Computed values

non-crystalline Ga₂O₃, O atom (neighbours Ga at 1.85 Å (which has 5 O), Ga at 1.89 Å (4 O), Ga at 1.90 Å (5 O); 2.39 Å from the defect) at an O vacancy (charge +2; the missing O was bonded to 4 Ga; nearest metals Ga at 2.0 Å, Ga at 2.1 Å, Ga at 2.5 Å, Ga at 2.7 Å and Ga at 3.1 Å), 1 eV broadening, energy scale calibrated to ZnO's measured peak by r2SCAN with half a core hole (remark: not checked against measurements; a learned potential made the glass) => peak cross-section of the O K-edge absorption (1st of 3 peaks) 1.20 Mb, peak cross-section of the O K-edge absorption (2nd of 3 peaks) 1.35 Mb, peak cross-section of the O K-edge absorption (3rd of 3 peaks) 0.55 Mb
amorphous In-Ga-O with In:Ga = 1:5, O atom (neighbours Ga at 1.86 Å (which has 4 O), Ga at 1.87 Å (4 O), Ga at 1.89 Å (4 O)), defect-free, quenched sample 5, 1 eV broadening, energy scale calibrated to ZnO's measured peak by LAK with a full core hole on r2SCAN geometries (remark: not checked against measurements; a learned potential made the glass) => peak cross-section of the O K-edge absorption (1st of 4 peaks) 1.27 Mb, peak cross-section of the O K-edge absorption (2nd of 4 peaks) 1.00 Mb, peak cross-section of the O K-edge absorption (3rd of 4 peaks) 0.74 Mb, peak cross-section of the O K-edge absorption (4th of 4 peaks) 0.43 Mb